DFT results

Experimentally, Si0.5Ge0.5 (alloy, amorphous) has an optical gap of 1.43 eV (film, hydrogenated a-Si,Ge:H, about 50 at.% Ge, magnetron sputtered, Tauc plot). At the PW91 level, the zinc-blende SiGe(110) surface (space group F$\bar{4}$3m) (film thickness: 7.9 Å, termination: H) shows a calculated bandgap energy of 1.27 eV.